Calculated properties

| Crystal | Space group | Theory | Result |
|---|---|---|---|
| BeGa2S4 | I-42m | DFT-r2SCAN | high-frequency dielectric constant ε_∞ (r2SCAN) 5.50 |
| Br6Rb2Ti | Fm-3m | an optimally tuned hybrid (PBE-based, with a spin-orbit correction) | excess of the minimum direct energy gap over E_g as predicted by the optimally tuned hybrid 0.03 eV |
| ClSbSr2 | R-3m | r²SCAN+rVV10 | shear modulus G 15 GPa; Young's modulus 38 GPa |
| SrCu2Ge2 | I4/mmm | DFT-r2SCAN | shear modulus G 48 GPa; Young's modulus 120 GPa |
| BiLiSe2 | R-3m | DD-r²SCANH with spin-orbit coupling | theoretical bandgap energy 0.97 eV |
| inverse Heusler CoMn2Si | F-43m | DFT-r2SCAN | crystallographic density D_x 7.30 g cm⁻³; energy above the lowest-energy combination of other phases 56 meV per atom; cohesive energy 4.28 eV atom⁻¹; DOS at the Fermi level 0.46 per eV per atom |
| Ag2SiS3 | Cmc21 | DFT-r2SCAN | average volume per atom 21.3 Å3/atom |
| BrPSr2 | R-3m | r²SCAN+rVV10 | bulk elastic modulus 35 GPa |